Calculated properties

Calculations on melt-quenched amorphous silicon aluminum germanium oxide (Al/(Si+Al+Ge) = 0.17, Ge/(Si+Al+Ge) = 0.08) with r²SCAN (remark: a learned potential made the glass) yield a static dielectric constant of 4.298.
Calculations on amorphous Sb5Se72Te23 with r²SCAN (remark: a learned potential made the glass) yield a static dielectric constant of 19.185.
With r²SCAN, we obtain for melt-quenched amorphous Te-Ge-Si-Sb (24 at.% Ge, 16 at.% Si and 15 at.% Sb, balance Te) (remark: a learned potential made the glass) a static dielectric constant of 22.524.
With r²SCAN, we obtain for melt-quenched amorphous aluminum hafnium lanthanum yttrium oxide (Hf/(Al+Hf+La+Y) = 0.28, La/(Al+Hf+La+Y) = 0.27, Y/(Al+Hf+La+Y) = 0.16) (remark: a learned potential made the glass) a static dielectric constant of 17.472.
Calculations on melt-quenched amorphous S-Ge-Se (26 at.% Ge and 10 at.% Se, balance S) with r²SCAN (remark: a learned potential made the glass) yield a static dielectric constant of 5.572.
Calculations on melt-quenched amorphous boron aluminum oxide (B0.65Al0.35O1.5) with r²SCAN (remark: a learned potential made the glass) yield a static dielectric constant of 4.610.
With r²SCAN, we obtain for melt-quenched amorphous IZO (Zn:In = 71:29) (remark: a learned potential made the glass) a static dielectric constant of 13.270.
Calculations on melt-quenched amorphous Se-Ge-As-Te (28 at.% Ge, 22 at.% As and 14 at.% Te, balance Se) with r²SCAN (remark: a learned potential made the glass) yield a static dielectric constant of 13.843.
With r²SCAN, we obtain for melt-quenched amorphous HfYON (31.5 at.% Hf, 7.9 at.% Y, 32.1 at.% O and 28.5 at.% N) (remark: a learned potential made the glass) a static dielectric constant of 22.928.
With r²SCAN, we obtain for amorphous Zr77Nb23 oxide (remark: a learned potential made the glass) a static dielectric constant of 22.823.
Calculations on melt-quenched amorphous Se-Te-Ge (23 at.% Te and 22 at.% Ge, balance Se) with r2SCAN+rVV10 (remark: a learned potential made the glass) yield a static dielectric constant of 14.3.
With r²SCAN, we obtain for melt-quenched amorphous Se-As (18 at.% As, balance Se) (remark: a learned potential made the glass) a static dielectric constant of 9.629.
Calculations on melt-quenched amorphous silicon zinc zirconium oxide (Zn/(Si+Zn+Zr) = 0.31, Zr/(Si+Zn+Zr) = 0.16) with r²SCAN (remark: a learned potential made the glass) yield a static dielectric constant of 8.539.
Calculations on amorphous Nb55Ga45 oxide with r²SCAN (remark: a learned potential made the glass) yield a static dielectric constant of 13.463.
Calculations on amorphous Si55N22H17O6 at 2.617 g/cm³ with r²SCAN (remark: a learned potential made the glass) yield a static dielectric constant of 14.856.
Calculations on amorphous In68Sn14Ga12Zn6 oxide with r²SCAN (remark: a learned potential made the glass) yield a static dielectric constant of 14.844.
With r²SCAN, we obtain for melt-quenched amorphous SiBON (29.6 at.% Si, 5.2 at.% B, 61.2 at.% O and 3.9 at.% N) (remark: a learned potential made the glass) a static dielectric constant of 3.986.
With r²SCAN, we obtain for melt-quenched amorphous HfLaZrAlON (17.6 at.% Hf, 7.6 at.% La, 6.1 at.% Zr, 4.7 at.% Al, 60.1 at.% O and 3.8 at.% N) (remark: a learned potential made the glass) a static dielectric constant of 19.199.
With r²SCAN, we obtain for melt-quenched amorphous boron titanium aluminum oxide (Ti/(B+Ti+Al) = 0.25, Al/(B+Ti+Al) = 0.24) (remark: a learned potential made the glass) a static dielectric constant of 7.771.
Calculations on melt-quenched amorphous boron potassium silicon oxide (K/(B+K+Si) = 0.28, Si/(B+K+Si) = 0.14) with r²SCAN (remark: a learned potential made the glass) yield a static dielectric constant of 5.095.
With r²SCAN, we obtain for amorphous Hf52Al48 oxynitride with 46% N (remark: a learned potential made the glass) a static dielectric constant of 18.209.
Calculations on melt-quenched amorphous silicon sodium strontium yttrium oxide (Na/(Si+Na+Sr+Y) = 0.22, Sr/(Si+Na+Sr+Y) = 0.11, Y/(Si+Na+Sr+Y) = 0.07) with r²SCAN (remark: a learned potential made the glass) yield a static dielectric constant of 6.871.
Calculations on amorphous Sn56In44 oxide with r²SCAN (remark: a learned potential made the glass) yield a static dielectric constant of 15.096.
Calculations on melt-quenched amorphous niobium lead barium oxide (Pb/(Nb+Pb+Ba) = 0.22, Ba/(Nb+Pb+Ba) = 0.21) with r²SCAN (remark: a learned potential made the glass) yield a static dielectric constant of 17.950.